We ran HSE06 + spin-orbit coupling on AgCu2AsS4 in I-42m and found that its intrinsic carrier concentration ni at T = 600 K is 3.1e+14 cm⁻³ and its intrinsic carrier concentration ni at T = 900 K is 5.1e+16 cm⁻³.
We ran r2SCAN + spin-orbit coupling on InSc3S6 in R3 and found that its intrinsic carrier concentration ni at T = 900 K is 4.9e+15 cm⁻³.